DFT results

gas-phase reaction Ru(dmpd)2 + Si(NH2)4 → Ru(dmpd)(NH2) + Si(NH2)3(CH(C(CH2)(CH3))2), second reactant: a molecular model of an amino group; surface modeled: silicon nitride; dmpd: 2,4-dimethylpentadienyl by PW6B95-D3(BJ)//ωB97X-D3(BJ) (remark: not checked against measurements; the saddle lies below the separated products; another of the model's groups binds in the highest saddle, which may lie too low; a lower saddle may exist) → activation enthalpy at 298 K (from separated reactants, singlet path) 173.9 kJ/mol
bimolecular oxidative-addition reaction between RhH(CO)3(g) and SiHCl3(g) producing RhH2(SiCl3)(CO)3(g) by PBE0-D3(BJ)//ωB97X-D3(BJ) (remark: the same calculation in ωB97M-V missed its lab check on activation energies) → activation enthalpy at 298 K (from separated reactants, singlet path) -17.7 kJ/mol
gas-phase protolysis Pt(CH3)2(cod) + HN(CH3)2 → Pt(N(CH3)2)(CH3)(cod) + CH4, cod: 1,5-cyclooctadiene by r2SCAN-D4//ωB97X-D3(BJ) (remark: the same calculation in ωB97M-V missed its lab check on activation energies) → activation enthalpy at 298 K (from separated reactants, singlet path) 136.8 kJ/mol
gas-phase oxidative addition Ru(chd)(CO)2 + H2S → RuH(chd)(SH)(CO)2, chd: 1,3-cyclohexadiene by PW6B95-D3(BJ)//ωB97X-D3(BJ) (remark: the same calculation in ωB97M-V missed its lab check on activation energies) → activation enthalpy at 298 K (from separated reactants, singlet path) -22.5 kJ/mol